Computed values

Q: What does PET-OMat-S (machine-learned potential) give for tetragonal LaYBi₂Se₄ in P4/mmm, tetragonal?
A: The volume is 28.3 Å³/atom.

Task: estimate the HSE result for a (101)-oriented film of germanium dioxide (around 7 angstroms thick, outermost oxygen swapped out for selenium).
Answer: computed smallest direct gap 1.581 eV